According to r2SCAN+rVV10, Sr2GdTaO6 (space group P21/c) (remark: the magnetic order is undecided) has a maximum local moment m_max of 6.84 μB, a magnetization of 0.57 T and a min(E_non-FM) − E_FM of 0.0 meV per magnetic atom.
According to DFT (r2SCAN), PdHf18Sn5O48 (space group C2, no. 5) has a net spin moment of 0.00 Bohr magnetons per atom.
According to r2SCAN+rVV10, FeB-type ThSi has a shear modulus of elasticity of 40 GPa and an elastic modulus (E) of 107 GPa.
According to r2SCANh, Zn15Sn16GeO48 (space group R3, no. 146) has a calculated E_g^SOC of 1.23 eV, a ρ of 6.88 g cm⁻³ and a signed distance to the hull of all other phases (positive above) of 64 meV per atom.
According to DFT (r2SCAN), Y7CmB16 (space group P6/mmm, no. 191) has an E_form of -0.60 eV per atom.
According to r2SCAN+U, CaNiO3 (space group P6322, no. 182) has a calculated minimum direct band gap of 2.19 eV.
At the r2SCAN+rVV10 level, IrHgIn2 (space group P42/mnm) shows a ρ of 11.66 g cm⁻³, a signed distance to the hull of all other phases (positive above) of -36 meV per atom and a cohesive energy E_c of 3.64 eV per atom.
According to DFT (r2SCAN), a (10-17)-oriented ScCuSb surface (space group R3m, no. 160) has a surface energy σ of 1.14 J m⁻².